Simulation summary

[DFT-r2SCAN] orthorhombic Sc4BCl6 (space group Pbam): states at the Fermi level per eV per atom of its element (Sc 3d) = 0.92, states at the Fermi level per eV per atom of its element (B 2p) = 0.043, states at the Fermi level per eV per atom of its element (Cl 3p) = 0.033
[DFT-r2SCAN] orthorhombic Sc-Hf-Zn compound Sc3Hf2Zn3 (space group Immm): states at the Fermi level per eV per atom of its element (Sc 3d) = 0.85, states at the Fermi level per eV per atom of its element (Hf 5d) = 0.60, states at the Fermi level per eV per atom of its element (Zn 3d) = 0.013
[DFT-r2SCAN] trigonal BaAsTeO6 (space group P312): states at the Fermi level per eV per atom of its element (Ba 5d) = 0.055, states at the Fermi level per eV per atom of its element (As 4s) = 0.023, states at the Fermi level per eV per atom of its element (As 4p) = 0.005, states at the Fermi level per eV per atom of its element (Te 5s) = 0.80, states at the Fermi level per eV per atom of its element (Te 5p) = 0.006, states at the Fermi level per eV per atom of its element (O 2p) = 0.28
[DFT-r2SCAN] Hf2C (space group Pnma): states at the Fermi level per eV per atom of its element (Hf 5d) = 0.70, states at the Fermi level per eV per atom of its element (C 2p) = 0.092
[DFT-r2SCAN] tetragonal lanthanum iron copper silicide (LaFeCuSi2) (space group I-4m2): states at the Fermi level per eV per atom of its element (La 5d) = 0.57, states at the Fermi level per eV per atom of its element (La 4f) = 0.073, states at the Fermi level per eV per atom of its element (Fe 3d) = 0.98, states at the Fermi level per eV per atom of its element (Cu 3d) = 0.084, states at the Fermi level per eV per atom of its element (Si 3p) = 0.18
[DFT-r2SCAN] Hf2V4Al3C3 (space group C2/c): states at the Fermi level per eV per atom of its element (Hf 5d) = 0.44, states at the Fermi level per eV per atom of its element (V 3d) = 1.02, states at the Fermi level per eV per atom of its element (Al 3p) = 0.11, states at the Fermi level per eV per atom of its element (C 2p) = 0.070
[DFT-r2SCAN] Au7InAl2 (space group I4/mmm): states at the Fermi level per eV per atom of its element (Au 5d) = 0.071, states at the Fermi level per eV per atom of its element (In 5s) = 0.12, states at the Fermi level per eV per atom of its element (In 5p) = 0.41, states at the Fermi level per eV per atom of its element (Al 3p) = 0.32
[DFT-r2SCAN] trigonal La-Ni-Pd-Ga compound La2Ni3PdGa2 (space group P3m1): states at the Fermi level per eV per atom of its element (La 5d) = 0.65, states at the Fermi level per eV per atom of its element (La 4f) = 0.092, states at the Fermi level per eV per atom of its element (Ni 3d) = 0.48, states at the Fermi level per eV per atom of its element (Pd 4d) = 0.17, states at the Fermi level per eV per atom of its element (Ga 4s) = 0.038, states at the Fermi level per eV per atom of its element (Ga 4p) = 0.60
[DFT-r2SCAN] tetragonal Sc-Ta-Ru compound ScTaRu2 (space group P4/mmm): states at the Fermi level per eV per atom of its element (Sc 3d) = 0.11, states at the Fermi level per eV per atom of its element (Ta 5d) = 0.23, states at the Fermi level per eV per atom of its element (Ru 4d) = 0.12
[DFT-r2SCAN] hexagonal Zr4GaC2Bi (space group P-6m2): states at the Fermi level per eV per atom of its element (Zr 4d) = 0.39, states at the Fermi level per eV per atom of its element (Ga 4s) = 0.018, states at the Fermi level per eV per atom of its element (Ga 4p) = 0.14, states at the Fermi level per eV per atom of its element (C 2p) = 0.043, states at the Fermi level per eV per atom of its element (Bi 6s) = 0.020, states at the Fermi level per eV per atom of its element (Bi 6p) = 0.39
[DFT-r2SCAN] tetragonal lanthanum nickel silicide (La5Ni2Si) (space group I4/mcm): states at the Fermi level per eV per atom of its element (La 5d) = 0.77, states at the Fermi level per eV per atom of its element (La 4f) = 0.076, states at the Fermi level per eV per atom of its element (Ni 3d) = 0.29, states at the Fermi level per eV per atom of its element (Si 3p) = 0.21
[DFT-r2SCAN] rhombohedral Ca-Pt-Au compound Ca4PtAu2 (space group R-3m): states at the Fermi level per eV per atom of its element (Ca 3d) = 0.58, states at the Fermi level per eV per atom of its element (Pt 5d) = 0.067, states at the Fermi level per eV per atom of its element (Au 5d) = 0.029
[DFT-r2SCAN] V5Mn6Al (space group Immm): states at the Fermi level per eV per atom of its element (V 3d) = 0.34, states at the Fermi level per eV per atom of its element (Mn 3d) = 0.37, states at the Fermi level per eV per atom of its element (Al 3p) = 0.36
[DFT-r2SCAN] rhombohedral Ca-Ni-Cu-Zn compound CaNiCuZn (space group R3m): states at the Fermi level per eV per atom of its element (Ca 3d) = 0.35, states at the Fermi level per eV per atom of its element (Ni 3d) = 0.54, states at the Fermi level per eV per atom of its element (Cu 3d) = 0.090, states at the Fermi level per eV per atom of its element (Zn 3d) = 0.015
[r2SCAN+rVV10] monoclinic lithium protactinium plutonium telluride (Li3PaPu2Te6) (space group C2/m): states at the Fermi level per eV per atom of its element (Pa 6d) = 0.38, states at the Fermi level per eV per atom of its element (Pa 5f) = 0.82, states at the Fermi level per eV per atom of its element (Pu 6d) = 0.20, states at the Fermi level per eV per atom of its element (Pu 5f) = 3.89, states at the Fermi level per eV per atom of its element (Te 5s) = 0.004, states at the Fermi level per eV per atom of its element (Te 5p) = 0.034
[DFT-r2SCAN] orthorhombic Sr-Rh-Zn compound Sr4Rh3Zn (space group Pmm2): states at the Fermi level per eV per atom of its element (Sr 4d) = 0.31, states at the Fermi level per eV per atom of its element (Rh 4d) = 0.59, states at the Fermi level per eV per atom of its element (Zn 3d) = 0.011
[DFT-r2SCAN] BaGeN (space group C2/m): states at the Fermi level per eV per atom of its element (Ba 5d) = 0.11, states at the Fermi level per eV per atom of its element (Ge 4s) = 0.008, states at the Fermi level per eV per atom of its element (Ge 4p) = 0.12, states at the Fermi level per eV per atom of its element (N 2p) = 0.12
[DFT-r2SCAN] orthorhombic Nb-W compound Nb13W3 (space group Amm2): states at the Fermi level per eV per atom of its element (Nb 4d) = 1.06, states at the Fermi level per eV per atom of its element (W 5d) = 0.83
[DFT-r2SCAN] tetragonal Pt-Au-Zn compound PtAu2Zn3 (space group P4/mmm): states at the Fermi level per eV per atom of its element (Pt 5d) = 0.35, states at the Fermi level per eV per atom of its element (Au 5d) = 0.075, states at the Fermi level per eV per atom of its element (Zn 3d) = 0.006
[DFT-r2SCAN] hexagonal Ta-W-Co compound TaWCo6 (space group P-6m2): states at the Fermi level per eV per atom of its element (Ta 5d) = 0.24, states at the Fermi level per eV per atom of its element (W 5d) = 0.37, states at the Fermi level per eV per atom of its element (Co 3d) = 0.52
[DFT-r2SCAN] trigonal LaYCu2GeSi (space group P3m1): states at the Fermi level per eV per atom of its element (La 5d) = 0.74, states at the Fermi level per eV per atom of its element (La 4f) = 0.030, states at the Fermi level per eV per atom of its element (Y 4d) = 0.27, states at the Fermi level per eV per atom of its element (Cu 3d) = 0.069, states at the Fermi level per eV per atom of its element (Ge 4s) = 0.003, states at the Fermi level per eV per atom of its element (Ge 4p) = 0.14
[DFT-r2SCAN] tetragonal barium palladium gallium germanide (Ba2PdGa3Ge4) (space group P-4m2): states at the Fermi level per eV per atom of its element (Ba 5d) = 0.25, states at the Fermi level per eV per atom of its element (Pd 4d) = 0.26, states at the Fermi level per eV per atom of its element (Ga 4s) = 0.056, states at the Fermi level per eV per atom of its element (Ga 4p) = 0.14, states at the Fermi level per eV per atom of its element (Ge 4s) = 0.047, states at the Fermi level per eV per atom of its element (Ge 4p) = 0.33
[r2SCAN+rVV10] orthorhombic Sr-Pd-Bi compound Sr4PdBi8 (space group Pmm2): states at the Fermi level per eV per atom of its element (Sr 4d) = 0.19, states at the Fermi level per eV per atom of its element (Pd 4d) = 0.26, states at the Fermi level per eV per atom of its element (Bi 6s) = 0.029, states at the Fermi level per eV per atom of its element (Bi 6p) = 0.38
[DFT-r2SCAN] Y2PtGe6 (space group Cmce): states at the Fermi level per eV per atom of its element (Y 4d) = 0.35, states at the Fermi level per eV per atom of its element (Pt 5d) = 0.14, states at the Fermi level per eV per atom of its element (Ge 4s) = 0.018, states at the Fermi level per eV per atom of its element (Ge 4p) = 0.096
[DFT-r2SCAN] rhombohedral Hf-Nb-Mn compound Hf2NbMn9 (space group R-3m): states at the Fermi level per eV per atom of its element (Hf 5d) = 0.63, states at the Fermi level per eV per atom of its element (Nb 4d) = 1.36, states at the Fermi level per eV per atom of its element (Mn 3d) = 0.55
[DFT-r2SCAN] orthorhombic tantalum niobium boride (Ta3Nb2B6) (space group Cmmm): states at the Fermi level per eV per atom of its element (Ta 5d) = 0.41, states at the Fermi level per eV per atom of its element (Nb 4d) = 0.47, states at the Fermi level per eV per atom of its element (B 2p) = 0.061
[r2SCAN+rVV10] monoclinic Y6Te3SeS2 (space group C2/m): states at the Fermi level per eV per atom of its element (Y 4d) = 0.52, states at the Fermi level per eV per atom of its element (Te 5s) = 0.005, states at the Fermi level per eV per atom of its element (Te 5p) = 0.054, states at the Fermi level per eV per atom of its element (Se 4p) = 0.035, states at the Fermi level per eV per atom of its element (S 3p) = 0.023
[DFT-r2SCAN] cubic nickel rhodium sulfide (NiRh2S4) (space group Fd-3m): states at the Fermi level per eV per atom of its element (Ni 3d) = 1.07, states at the Fermi level per eV per atom of its element (Rh 4d) = 0.40, states at the Fermi level per eV per atom of its element (S 3p) = 0.36
[DFT-r2SCAN] tetragonal titanium tantalum antimonide (TiTaSb) (space group I4/mmm): states at the Fermi level per eV per atom of its element (Ti 3d) = 1.00, states at the Fermi level per eV per atom of its element (Ta 5d) = 0.42, states at the Fermi level per eV per atom of its element (Sb 5s) = 0.008, states at the Fermi level per eV per atom of its element (Sb 5p) = 0.094
[DFT-r2SCAN] monoclinic Sc3Sb2O2 (space group C2/m): states at the Fermi level per eV per atom of its element (Sc 3d) = 0.15, states at the Fermi level per eV per atom of its element (Sb 5s) = 0.007, states at the Fermi level per eV per atom of its element (Sb 5p) = 0.24, states at the Fermi level per eV per atom of its element (O 2p) = 0.010
[DFT-r2SCAN] clathrate-I Na4Si23: states at the Fermi level per eV per atom of its element (Si 3p) = 0.20
[r2SCAN+rVV10] rhombohedral lanthanum silver telluride (LaAg8Te6) (space group R-3): states at the Fermi level per eV per atom of its element (Ag 4d) = 0.10, states at the Fermi level per eV per atom of its element (La 5d) = 0.11, states at the Fermi level per eV per atom of its element (La 4f) = 0.13, states at the Fermi level per eV per atom of its element (Te 5s) = 0.004, states at the Fermi level per eV per atom of its element (Te 5p) = 0.66